PET-OMat-S (machine-learned potential) run on cubic Li₃TaSe₄ (P4̄3m, No. 215) finished: volume per atom = 31.4 Å^3/atom
r²SCAN run on monoclinic Li₃LuAs₂ (C2/m, No. 12) finished: volume per atom = 16.8 Å^3/atom
PET-OMat-S+D3(BJ) (machine-learned potential) run on SrCaO2 (I41/amd) finished: volume per atom = 15.5 Å^3/atom
SevenNet-l3i5 (machine-learned potential) run on zinc-blende SiGe (F-43m), +1% biaxial strain in the (111) plane finished: volume per atom = 22.2 Å^3/atom
optPBE-vdW run on tetragonal Zr₆WPt (I4/mmm, No. 139), P = 4.5 GPa finished: volume per atom = 20.2 Å^3/atom
BEEF-vdW run on trigonal TiMo₂CN₂ (P3m1, No. 156) finished: volume per atom = 10.2 Å^3/atom
r²SCAN run on monoclinic ordered YTa₀.₅Nb₀.₅O₄ (P2, No. 3) finished: volume per atom = 12.2 Å^3/atom
r²SCAN run on orthorhombic SrVNO₂ (Ima2, No. 46) finished: volume per atom = 11.8 Å^3/atom
GGA-PBEsol run on orthorhombic FrPtH (Cmcm, No. 63) finished: volume per atom = 25.9 Å^3/atom
r²SCAN run on tetragonal Nb₄Au (I4/m, No. 87) finished: volume per atom = 17.9 Å^3/atom
HSE06 run on monoclinic CsAuZnTeSe (C2/m, No. 12) finished: volume per atom = 33.3 Å^3/atom
SCAN run on orthorhombic SrMgC₄ (Cmmm, No. 65) finished: volume per atom = 16.9 Å^3/atom
GGA-PBEsol run on cubic CeSn₃O₈ (Pm3̄m, No. 221) finished: volume per atom = 11.6 Å^3/atom
GGA-PBEsol run on tetragonal ordered Sr₀.₅Ca₀.₅F₂ (P4/mmm, No. 123) finished: volume per atom = 14.6 Å^3/atom
HSE12s run on cubic MgPdCuGa (F4̄3m, No. 216) finished: volume per atom = 14.7 Å^3/atom
LDA run on orthorhombic CdZnGe (Cmcm, No. 63) (remark: doubtful: this method may have relaxed the cell to another structure than the given one) finished: volume per atom = 19.9 Å^3/atom